Relaxed structures from a DFT study of these cases:
- bulk polar (Pca21) HfO2; stress-free
- bulk rock-salt TiN; stress-free
- a shorted capacitor of polar (Pca21) HfO2 (001) between Ti-ended TiN(111) electrodes; 8 cation planes thick, rock-salt TiN strained to fit the film, abrupt single-domain model

They can include metastable forms, forms that only their symmetry keeps from distorting, and reference structures, such as a clean host or a free molecule. Many lattices were held, and may come from another functional. Learned potentials proposed many of the starting structures, and made any amorphous part.

A periodic stack of film and electrode (48 Hf, 30 N, 96 O and 40 Ti atoms), relaxed in r2SCAN+rVV10 with its third lattice vector free:
214
Lattice="5.2214 0 0 0 15.0354 0 0.6836 -0.8682 30.0146" pbc="T T T"
Hf 0.008 5.436 0.082
O 3.501 1.279 0.734
O 0.903 1.99 0.676
O 3.513 6.397 0.701
O 3.518 11.317 0.714
O 0.909 11.948 0.73
O 0.912 7.032 0.798
O 4.152 3.955 1.06
O 1.546 4.371 1.14
O 4.118 13.926 1.085
O 1.49 14.392 1.078
O 4.127 8.967 1.158
O 1.515 9.367 1.238
Hf 2.893 0.297 2.439
Hf 0.292 2.983 2.439
Hf 2.892 5.387 2.431
Hf 0.284 12.995 2.437
Hf 0.288 8.042 2.504
Hf 2.921 10.336 2.473
O 4.637 1.305 3.159
O 2.024 1.992 3.152
O 4.657 6.309 3.16
O 2.03 7.016 3.231
O 4.659 11.324 3.195
O 2.044 12.037 3.162
O 3.932 3.968 3.65
O 1.325 4.348 3.685
O 3.953 8.97 3.728
O 1.351 9.385 3.749
O 3.948 13.98 3.671
O 1.327 14.377 3.666
Hf 5.171 0.319 4.958
Hf 2.56 3 4.951
Hf 5.171 5.327 4.964
Hf 2.555 8.009 5.012
Hf 5.17 10.34 5.006
Hf 2.561 13.014 4.962
O 3.419 1.296 5.648
O 0.814 2.018 5.659
O 3.426 6.301 5.68
O 0.8 7.024 5.687
O 3.411 11.315 5.675
O 0.81 12.047 5.664
O 4.119 3.95 6.213
O 1.509 4.365 6.224
O 4.111 8.965 6.25
O 4.118 13.983 6.205
O 1.507 14.394 6.204
O 1.495 9.377 6.257
Hf 2.902 0.324 7.473
Hf 0.303 3 7.487
Hf 2.91 5.317 7.495
Hf 0.289 7.997 7.512
Hf 2.902 10.335 7.504
Hf 0.29 13.024 7.478
O 4.664 1.289 8.153
O 2.049 2.026 8.181
O 4.654 6.291 8.202
O 2.055 7.028 8.176
O 4.663 11.31 8.169
O 2.048 12.05 8.162
O 3.959 13.983 8.727
O 1.35 14.394 8.725
O 3.967 3.946 8.76
O 1.355 4.368 8.766
O 3.961 8.963 8.757
O 1.352 9.372 8.761
Hf 5.174 0.319 9.985
Hf 2.556 3.009 10.028
Hf 5.164 5.308 10.036
Hf 2.559 7.998 10.014
Hf 5.166 10.33 10.004
Hf 2.561 13.019 9.983
O 3.41 1.278 10.655
O 0.8 2.024 10.702
O 3.411 6.293 10.725
O 0.794 7.039 10.668
O 3.404 11.304 10.671
O 0.795 12.051 10.65
O 4.112 13.978 11.243
O 1.495 14.386 11.235
O 4.108 3.94 11.301
O 1.5 4.375 11.309
O 4.099 8.963 11.262
O 1.494 9.375 11.274
Hf 2.896 0.308 12.476
Hf 5.502 7.998 12.501
Hf 2.906 10.334 12.516
Hf 0.289 12.994 12.481
Hf 0.318 2.987 12.558
Hf 2.925 5.334 12.578
O 4.677 11.278 13.149
O 2.056 12.057 13.133
O 4.653 1.254 13.19
O 2.103 2.038 13.171
O 4.717 6.263 13.189
O 2.031 7.059 13.203
O 4.023 3.914 13.828
O 1.404 4.385 13.849
O 3.96 8.941 13.785
O 1.324 9.381 13.804
O 3.94 13.951 13.767
O 1.351 14.374 13.752
Hf 5.131 0.199 14.986
Hf 2.498 8.102 15.033
Hf 2.521 12.97 15.014
Hf 2.564 3.001 15.069
Hf 5.145 5.297 15.094
Hf 5.107 10.329 15.06
O 0.906 1.887 15.511
O 3.429 6.349 15.462
O 3.337 11.244 15.577
O 0.764 12.047 15.642
O 3.68 1.483 15.967
O 1.041 6.803 16.035
O 3.992 8.93 16.331
O 3.995 13.981 16.33
O 1.417 14.385 16.299
O 3.949 4.068 16.358
O 1.328 4.18 16.386
O 1.334 9.358 16.384
Hf 5.226 2.653 17.249
Hf 2.558 5.618 17.273
Hf 5.493 13.027 17.536
Hf 2.792 0.215 17.619
Hf 2.87 10.231 17.644
Hf 5.36 8.033 17.661
O 4.301 6.366 17.921
O 1.651 1.796 18.083
O 4.218 11.64 18.105
O 1.622 11.742 18.45
O 4.237 1.483 18.594
O 3.015 4.404 18.876
Ti 4.112 6.114 19.902
Ti 4.096 0.009 20.136
Ti 1.411 1.481 20.051
Ti 4.049 3.05 20.078
Ti 1.481 4.523 20.113
Ti 1.449 10.561 20.135
Ti 4.034 12.072 20.055
Ti 1.492 13.547 20.1
Ti 1.487 7.6 20.152
Ti 4.053 9.055 20.167
N 2.335 0.029 21.249
N 4.954 1.544 21.239
N 2.303 3.003 21.176
N 4.908 4.556 21.163
N 2.35 6.044 21.185
N 4.925 10.579 21.202
N 2.349 12.043 21.247
N 4.946 7.55 21.258
N 2.323 9.092 21.276
N 4.951 13.533 21.256
Ti 0.588 0.017 22.424
Ti 3.182 1.543 22.411
Ti 0.606 3.024 22.416
Ti 3.204 4.552 22.368
Ti 0.555 6.059 22.375
Ti 3.201 7.542 22.442
Ti 0.575 9.071 22.449
Ti 0.599 12.059 22.449
Ti 3.195 13.567 22.429
Ti 3.219 10.569 22.453
N 4.061 3.028 23.637
N 1.452 4.536 23.618
N 4.068 6.058 23.643
N 4.061 0.022 23.666
N 1.455 1.515 23.654
N 1.473 7.556 23.664
N 4.066 9.058 23.706
N 1.455 10.559 23.7
N 4.072 12.065 23.692
N 1.464 13.562 23.681
Ti 2.282 5.957 24.821
Ti 2.324 0.027 24.922
Ti 4.949 1.51 24.896
Ti 2.323 3.017 24.877
Ti 4.919 4.567 24.853
Ti 5.042 7.555 24.852
Ti 2.322 9.137 24.894
Ti 4.933 13.575 24.94
Ti 4.938 10.547 24.967
Ti 2.32 12.062 24.954
N 3.211 4.533 26.002
N 0.612 6.049 26.031
N 5.788 0.032 26.117
N 3.171 1.522 26.103
N 5.814 3.034 26.056
O 3.174 7.544 26.124
N 5.788 9.043 26.119
N 3.209 10.583 26.14
N 3.192 13.589 26.147
N 0.616 12.048 26.184
Ti 4.059 3.058 27.133
Ti 1.504 4.557 27.111
Ti 4.122 5.971 27.16
Ti 4.097 12.105 27.204
Ti 1.463 13.586 27.24
Ti 4.076 0.073 27.277
Ti 1.358 1.521 27.28
Ti 1.264 7.552 27.317
Ti 1.516 10.443 27.279
Ti 3.987 9.121 27.379
O 5.003 4.528 28.313
O 2.361 6.016 28.354
O 4.784 1.656 28.487
O 2.28 3.108 28.457
O 4.821 7.476 28.513
N 2.276 8.883 28.591
Hf 3.191 7.229 29.892
Hf 5.886 -0.527 29.993
Hf 3.278 2.033 29.958
Hf 0.698 9.475 29.995
Hf 3.271 12.051 29.995
